First-principles data

interstitial O at a Σ17 61.9° (1 -5 5)/(-7 -1 1) asymmetric GB in bcc Mo, position 51 in the MLIP stability order of 60 sites (most stable = 1), coverage of 0.71 solute atoms per nm² by r2SCAN -> min. O-Mo interatomic distance, d_min 2.00 angstrom, QTAIM (Bader) atomic charge of the O solute -1.25 e, atomic volume of the O solute (Voronoi) 12.0 Å³